Calculated properties

splitting of surface-bound CH$_{3}$NH into surface-bound CH$_{2}$NH and one hydrogen adatom on the (001) face of beta-Mo$_{2}$N terminated by molybdenum and nitrogen | optB88-vdW//rev-vdW-DF2 (remark: the same calculation in rev-vdW-DF2 missed its lab check) | forward activation barrier from the adsorbed reactant 0.79 eV
H⁻ + HCNH channel in DEA to gaseous CH$_{2}$=NH, parent molecule: methanimine | r2SCAN-D4//ωB97X-D3(BJ) (remark: not checked against measurements) | thermodynamic energy threshold E$_{thr}$ at 0 K 3.19 eV